Ge7SSe2Te4 [Cm, monoclinic], neutral vacant Se site (6-fold site), 42-atom cell, from the pure elements / DFT-HSE06 (remark: doubtful: it includes the strain energy of another functional's geometry) / ΔEf: 2.64 eV
W2SSeTe2 [P3m1, trigonal], neutral vacant S site, 24-atom cell, from the pure elements / rev-vdW-DF2 / ΔEf: 4.04 eV
CuNiSr2 [R3m, rhombohedral], neutral vacant Ni site, 28-atom cell, from the pure elements / SevenNet-0 (machine-learned potential) / ΔEf: 0.36 eV
CdNiF6 [R-3, rhombohedral], neutral Ni interstitial, 32-atom cell, from the pure elements / DFT-r2SCAN (remark: doubtful) / ΔEf: -3.55 eV
RhFe4Cr [F-43m, cubic], neutral vacant Rh site, 24-atom cell, from the pure elements / DFT-PBEsol (remark: doubtful) / ΔEf: 3.38 eV
CaLiN [P42/mmc, tetragonal], neutral vacant Ca site, 24-atom cell, from the pure elements / MACE-MPA-0+D3(BJ) (machine-learned potential) / ΔEf: 4.62 eV
ZrHf5C6 [P-3m1, trigonal], neutral vacant C site (site 1 of 3), 36-atom cell, from the pure elements / DFT-r2SCAN / ΔEf: 1.26 eV
D022 Ni3Mo, neutral vacant Mo site, 36-atom cell, Mo-rich / DFT-PBEsol / ΔEf: 1.72 eV
rubidium copper trichloride [C2/c, monoclinic], neutral vacant Cu site (site 1 of 2), 40-atom cell, from the pure elements / DFT-PBEsol / ΔEf: 1.68 eV
SrGaSi [I41md], neutral Ga vacancy, 30-atom cell, from the pure elements / DFT-r2SCAN / ΔEf: 0.98 eV
LaZn5Ga7 [C2], neutral Zn vacancy (next to 7 Ga and 3 Zn), 26-atom cell, from the pure elements / r2SCAN+SOC (remark: doubtful) / ΔEf: -0.24 eV
CdSr2TeO6 [C2/m, monoclinic], neutral vacant O site (4-fold site), 30-atom cell, from the pure elements / r2SCAN+rVV10 / ΔEf: 3.41 eV
Ga4Eu [I4/mmm, tetragonal], neutral Ga on the Eu site, 25-atom cell, Ga-rich / DFT-PBEsol / ΔEf: 0.47 eV
Ga3Al3N5As [P3m1], neutral F interstitial, 48-atom cell, from the pure elements / rev-vdW-DF2 (remark: doubtful: it includes the strain energy of another functional's geometry) / ΔEf: -3.51 eV
In2ScN3 [Immm, orthorhombic], neutral Sc on the In site, 30-atom cell, from the pure elements / r2SCAN+rVV10 (remark: doubtful: it includes the strain energy of another functional's geometry) / ΔEf: -4.47 eV
MgLa2Ge2 [P4/mbm], neutral Ge vacancy, 30-atom cell, from the pure elements / mBEEF (remark: doubtful: it includes the strain energy of another functional's geometry) / ΔEf: 2.26 eV